Simulation summary

Task: estimate the DFT-r2SCAN result for the (310) surface of Mg2Ge2As3P (C2).
Answer: surface formation energy 0.8 J m-2

Q: What does DFT-HSE06 give for Ho(SH)S (P21/m, monoclinic) (remark: 4f levels left out)?
A: The calculated minimum direct band gap is 3.01 eV and the calculated fundamental gap including spin–orbit effects is 2.97 eV.

Q: What does DFT-HSE06 give for Lu6UO12 (R-3, rhombohedral)?
A: The mean atomic volume is 13 A^3/atom.

Q: What does r2SCAN+U with independent particles and HSE06's gap, at long wavelengths give for Mn3O4 (I41/amd) (gap: HSE06, wavelength: 193, thickness: 500)?
A: The static refractive index in the independent-particle approximation is 2.16 and the zero-frequency birefringence at the independent-particle level is 0.324.
Experimentally, it has a refractive index of 2.45 (hausmannite) and a size of the birefringence of 0.31 (hausmannite, at 589 nm, uniaxial negative).

Q: What does r2SCAN, from the elastic constants give for CuMg2GaSe4 (I-42m, tetragonal)?
A: The polycrystalline longitudinal sound velocity is 4.50 km s⁻¹, the transverse elastic wave velocity vt of the polycrystalline material is 2.27 km s⁻¹ and the Debye characteristic temperature from elastic data is 260 K.

Q: What does derived from AMSET without the carriers' screening of phonons (r2SCAN's bands fitted to HSE06's, with spin-orbit coupling), and from the phonons' Boltzmann equation (r2SCAN) give for MgHfN2 (I41/amd, tetragonal)?
A: The n-type zT_max at 600 K with κ_lat extrapolated from 300 K is 0.0345.

Q: What does PBE0 give for ordered Hf0.5Zr0.5O2 (P21/c, monoclinic)?
A: The mean atomic volume is 13 A^3/atom.

Task: estimate the DFT-r2SCAN result for MnRhZn6 (Fm-3m).
Answer: daylight transmittance at a film thickness of 200 nm 0.00 %

Q: What does DFT-PBEsol give for Ga2Sn2S5 (Pna21, orthorhombic) (temperature: 300)?
A: The PBEsol phonon thermal conductivity in the c direction at 300 K from the Boltzmann transport equation is 1.19 W/m-K.

Task: estimate the Boltzmann equation in r2SCAN+rVV10 result for BaCaMgAs2 (Cmc21, orthorhombic).
Answer: proportion of κL due to wave-like phonon tunnelling at 300 K (Boltzmann equation, r2SCAN) 3.80 %, ratio of maximum to minimum directional lattice thermal conductivity at 300 K from the Boltzmann transport equation with the r2SCAN functional 1.57, lowest principal lattice thermal conductivity at 300 K from the phonon Boltzmann equation with r2SCAN force constants 1.86 W/m-K, mean phonon Γ/ω at 300 K (r2SCAN BTE) 1.47 % and average lattice thermal conductivity at 300 K (r2SCAN+rVV10) 2.28 W/m-K

Q: What does DFT-r2SCAN give for Zr2SiSb3 (P21/m, monoclinic)?
A: The ρ is 7.09 g/cm3, the energy relative to competing phases is 40 meV atom⁻¹, the atomization energy per atom is 4.55 eV atom⁻¹ and the electronic density of states at the Fermi level N(EF) is 0.27 per eV per atom.

Q: What does G0W0@r2SCAN give for CaSn2As2 (R-3m) (remark: a lower bound)?
A: The τh at 2 eV (G₀W₀) is 32.9 fs and the G0W0 hole inelastic mean free path at 2 eV is 16.1 nm.